monoclinic WTi5C6 (100) in C2/m, film thickness 19.2 Å; r²SCAN; density of states within about 0.2 eV of the Fermi level: 0.245 states/eV per atom
trigonal ScGe2InTe5 in P3m1; LDA; formation energy: -0.44 eV/atom